Computed values

## the reaction Ir(Me-amd)(CO)2* → Ir(CO)2* + Me-amd* on Ir(111) precovered with 23.0 B per nm², 1.61 nm² cell, Me-amd: N,N'-dimethylacetamidinate
harmonic transition-state theory on rev-vdW-DF2 results
remark: this method missed its lab check on clean surfaces' barriers; the layer has a lower arrangement that the search missed; the barrier may be far too high, as the path may not begin at the reactant's lowest pose; the search may have missed a lower arrangement of the layer; DFT didn't follow the whole path; may be too fast, as any rise to the separated fragments isn't counted
log10 of the forward rate constant in s⁻¹ (200 °C): 1.1
log10 of the forward rate constant in s⁻¹ (300 °C): 3.2
log10 of the forward rate constant in s⁻¹ (400 °C): 4.6
log10 of the reaction probability per collision from the gas (300 °C): 0.0

## surface reaction Rh(hfac)(CO)2* -> Rh(hfac)(CO)* + CO* over the (211) facet of Rh precovered with 5.6 Al per nm², 1.78 nm² cell, hfac: hexafluoroacetylacetonate
harmonic transition-state theory on rev-vdW-DF2 results
remark: this method missed its lab check on clean surfaces' barriers; it may split as it lands; may be too fast, as any rise to the separated fragments isn't counted
log10 of the forward rate constant in s⁻¹ (200 °C): 10.2
log10 of the forward rate constant in s⁻¹ (300 °C): 10.7
log10 of the forward rate constant in s⁻¹ (400 °C): 11.0